F at a vacancy trap on the Si sublattice of trimolybdenum silicide (Pm-3n) was studied in r²SCAN+rVV10 on rescaled r²SCAN geometries (remark: not checked against measurements), where its base-10 logarithm of the number of vacancies per host atom needed to bind half of the fluorine atoms at 100 °C equals -44.8, its base-10 logarithm of the number of vacancies per host atom needed to bind half of the fluorine atoms at 400 °C equals -25.2 and its base-10 logarithm of the number of vacancies per host atom needed to bind half of the fluorine atoms at 800 °C equals -16.1.

Within r²SCAN+rVV10, SrTiO<sub>3</sub> (perovskite, 4 f.u. cell, 1 Ba in place of Sr) ((111) film at -2% biaxial strain, space group Pm, pseudocubic axes a ≤ b ≤ c) (remark: not checked against measurements; functionals disagree on how polar it is; for one orientation of the dopants; omits the quantum motion that keeps real SrTiO3 non-polar; includes local shifts around the defects) is found to have an average polar shift of Ti in the a direction of 0.025 angstrom, a mean Ti polar displacement ⟨u<sub>b</sub>⟩ of 0.028 angstrom and a mean polar off-centring of titanium along the c axis of 0.028 angstrom.

conversion of surface-bound cyclo[C(CHCH)CH(O)CHCHCHCH] to cyclo[C(CHC)CH(O)CHCHCHCH] by O adatoms, with OH* as co-product, on Ru(10-15) was studied in r²SCAN+rVV10//rev-vdW-DF2 (remark: not checked against measurements), where its energy change of the surface reaction, each species adsorbed on its own equals -0.42 eV.

gaseous IrCp (name: (cyclopentadienyl)iridium) was studied in B2GP-PLYP-D3(BJ)//ωB97X-D3(BJ) (remark: not checked against measurements), where its vertical ionization energy equals 6.50 eV, its adiabatic ionization potential equals 6.35 eV, its vertical EA equals 1.05 eV, its electron affinity E(optimized neutral) − E(optimized anion) equals 1.13 eV and its vertical detachment energy (VDE) of the anion equals 1.25 eV.

The reaction F* + SiF3* → SiF4 (ligand's removal by a reducing agent's fragment; following SiF4 → SiF3* + F*; the grafted Si is bonded to three Mo of the surface) on Mo(110) surface, no adsorbates or surface termination groups (surface supercell of 1.12 nm²) was studied in rev-vdW-DF2//r²SCAN+rVV10 (remark: not checked against measurements), where its net reaction energy to the desorbed, separated products equals 1.21 eV, its reaction energy with products still adsorbed equals 0.54 eV and its energy needed to release the adsorbed product into the gas phase equals 0.67 eV.

Within LDA, wurtzite-structure AlN containing 16.7 at.% calcium and 16.7 at.% titanium relative to total cations (unstressed, one Al<sub>32</sub>Ca<sub>8</sub>Ti<sub>8</sub>N<sub>48</sub> SQS, +P to −P along the lowest unconstrained path located, 48 f.u. switched) (remark: not checked against measurements) is found to have a transition-state energy for polarization switching, relative to the initial polar state of 57.6 meV per formula unit.

The reaction Si-N + H2 → Si-H + H-N of one molecule with one Si-N bond in hydrogenated amorphous silicon carbonitride (SiCN:H) with 39% H (modelled as Si36N22C28H54) (at one 1.79 Å bond picked for a low transition state, with the attacked Si bonded to 1 N and 3 C, and the leaving N to 3 Si at angles of 106° and 115° to the bond) was studied in PBE0-D3(BJ) on r²SCAN+rVV10 geometries (remark: barely checked against measurements; the glass is a bond-switching model; other bonds change too; probably about 0.2 eV too low, to judge by coupled cluster on molecules; the highest of 2 saddles), where its transition-state energy relative to the gas-phase molecule and pristine glass equals 1.54 eV and its barrier height from the molecule's lowest-energy configuration adjacent to the bond equals 1.67 eV.

Within PBEsol on r²SCAN geometries, 1/2[110](001) slip in trinickel silicide (Pm-3m) (glide plane in the 1.73 Å interlayer gap) (remark: not checked against measurements) is found to have an unstable stacking fault energy γ<sub>usf</sub> with relaxation only normal to the slip plane of 1628 mJ/m² and a generalized stacking fault energy (GSFE) at the end of the slip path, relaxed only normal to the fault plane of 626 mJ/m².

Within r²SCAN with a full core hole, an O atom (neighbours Ga at 1.82 Å (which has 4 O), In at 2.06 Å (4 O), In at 2.08 Å (6 O)) in amorphous InGaZnO_x (In/Ga/Zn molar ratio 4/1/1) (quenched structure 2, no defects, broadening of 1 eV, energy axis shifted so the ZnO peak matches experiment) (remark: such values missed their lab check; a learned potential made the glass) is found to have an onset energy of the oxygen K-edge NEXAFS spectrum at the 0.25 Mb level of 532.19 eV, an absorption-weighted mean photon energy ⟨E⟩ at the O K edge from 528 to 548 eV of 538.59 eV, an O K-edge NEXAFS peak position (1st of 3) of 534.5 eV, an O K-edge absorption peak energy (2nd of 3 peaks) of 536.5 eV and an O K-edge XANES peak position (peak 3 of 3) of 544.8 eV.

Within rev-vdW-DF2, the ligand dissociation step Ir(acac)(CO)(ad) → acac(ad) + Ir(CO)(ad) on the (211) facet of Ir (acac: acetylacetonate) (remark: this method missed its lab check; the barrier may be too low, as DFT didn't follow the whole path) is found to have an intrinsic activation energy of the surface step, from the adsorbed reactant of 0.40 eV.

Within PBE0-D3(BJ), the gas-phase reaction V(NtBu)Br3 → V(NtBu)Br2 + Br is found to have a bond dissociation enthalpy, ΔH_298 of 271.3 kJ/mol and a ΔrS(298 K, 1 bar) of 165 J/(mol K).

The (v<sub>Hf</sub> + v<sub>O</sub>) complex in polar orthorhombic hafnium oxide (Pca2<sub>1</sub>) (-3 charge state, spin-1/2, at the O site with 3 Hf neighbors at an average distance of 2.10 Å, near-C1 symmetry) was studied in DD-PBE0 on HSE06 geometries (remark: the electron may be partly the host's own), where its spin population summed over all Hf atoms equals 0.63 electrons and its spin population summed over all O atoms equals 0.37 electrons.